We ran r2SCAN meta-GGA on YTi<sub>2</sub>Ga<sub>2</sub> in I4/mmm, #139 and found that its reflectivity at 450 nm is 45 %, its reflectivity at 550 nm is 46 %, its reflectivity at 633 nm is 46 % and its reflectivity at 650 nm is 47 %. When Ti<sub>3</sub>PdN in Imma, #74 is calculated with r2SCAN meta-GGA, the reflectivity at 450 nm is 48 %, the reflectivity at 550 nm is 49 %, the reflectivity at 633 nm is 52 % and the reflectivity at 650 nm is 52 %. When Zr<sub>2</sub>PtZn<sub>16</sub> in R3m, #160 is calculated with r2SCAN meta-GGA, the reflectivity at 450 nm is 49 %, the reflectivity at 550 nm is 49 %, the reflectivity at 633 nm is 53 % and the reflectivity at 650 nm is 54 %. When LaPd<sub>6</sub>Au<sub>6</sub> in Immm, #71 is calculated with r2SCAN meta-GGA, the reflectivity at 450 nm is 49 %, the reflectivity at 550 nm is 52 %, the reflectivity at 633 nm is 57 % and the reflectivity at 650 nm is 57 %. When YMg<sub>9</sub>Zn<sub>2</sub> in I4<sub>1</sub>/amd, #141 is calculated with r2SCAN meta-GGA, the reflectivity at 450 nm is 75 %, the reflectivity at 550 nm is 74 %, the reflectivity at 633 nm is 74 % and the reflectivity at 650 nm is 75 %. When Rh<sub>4</sub>SiAs<sub>3</sub> in Pm, #6 is calculated with r2SCAN meta-GGA, the reflectivity at 450 nm is 49 %, the reflectivity at 550 nm is 51 %, the reflectivity at 633 nm is 50 % and the reflectivity at 650 nm is 49 %. We ran r2SCAN meta-GGA on Hf2TiCu4Si4 in Immm and found that its reflectivity at 450 nm is 52 %, its reflectivity at 550 nm is 51 %, its reflectivity at 633 nm is 50 % and its reflectivity at 650 nm is 49 %. When Ca6Mg2Rh in Fm-3m is calculated with r2SCAN meta-GGA, the reflectivity at 450 nm is 55 %, the reflectivity at 550 nm is 68 %, the reflectivity at 633 nm is 74 % and the reflectivity at 650 nm is 75 %. We ran r2SCAN meta-GGA on La<sub>2</sub>Ni<sub>3</sub>ZnSi<sub>4</sub> in P-4m2, #115 and found that its reflectivity at 450 nm is 46 %, its reflectivity at 550 nm is 43 %, its reflectivity at 633 nm is 46 % and its reflectivity at 650 nm is 47 %. We ran r2SCAN meta-GGA on LaMgCuGa in F-43m, #216 and found that its reflectivity at 450 nm is 50 %, its reflectivity at 550 nm is 57 %, its reflectivity at 633 nm is 63 % and its reflectivity at 650 nm is 64 %. When Ca2PtGe3 in P6/mmm is calculated with r2SCAN meta-GGA, the reflectivity at 450 nm is 45 %, the reflectivity at 550 nm is 46 %, the reflectivity at 633 nm is 39 % and the reflectivity at 650 nm is 38 %. We ran r2SCAN meta-GGA on SrTiNbIr2 in I-4m2 and found that its reflectivity at 450 nm is 43 %, its reflectivity at 550 nm is 43 %, its reflectivity at 633 nm is 45 % and its reflectivity at 650 nm is 45 %. When Sc<sub>4</sub>Rh<sub>3</sub>Ag in P4/mmm, #123 is calculated with r2SCAN meta-GGA, the reflectivity at 450 nm is 30 %, the reflectivity at 550 nm is 43 %, the reflectivity at 633 nm is 57 % and the reflectivity at 650 nm is 59 %. When Sr<sub>2</sub>Ga<sub>3</sub>Al<sub>5</sub> in P-4m2, #115 is calculated with r2SCAN meta-GGA, the reflectivity at 450 nm is 65 %, the reflectivity at 550 nm is 60 %, the reflectivity at 633 nm is 59 % and the reflectivity at 650 nm is 58 %. When SrCaSn<sub>4</sub> in F-43m, #216 is calculated with r2SCAN meta-GGA, the reflectivity at 450 nm is 52 %, the reflectivity at 550 nm is 69 %, the reflectivity at 633 nm is 79 % and the reflectivity at 650 nm is 81 %. When Y<sub>3</sub>Rh<sub>4</sub>Zn in P4/mmm, #123 is calculated with r2SCAN meta-GGA, the reflectivity at 450 nm is 36 %, the reflectivity at 550 nm is 46 %, the reflectivity at 633 nm is 54 % and the reflectivity at 650 nm is 55 %.